First-principles data

Formula, Space group, System, Functional, Remark, Reciprocal of the direction-averaged inverse hole effective mass [m_e]
GaInO₃, "R3c, no. 161", uniaxial [0001] strain of +1.5%, r2SCAN meta-GGA, doubtful, 1.495